First-principles data

r²SCAN gives MAX-phase InNZr2 (under uniaxial strain of -1% in the [0001] direction) a calculated electronic band gap of 0.0 eV.
r²SCAN predicts that bismuth triselenide (P-3m1, #164) has a calculated electronic band gap of 0.7 eV. In experiments on Bi2Se3 (tetradymite, R-3m), the band gap is 0.27 eV (298 K).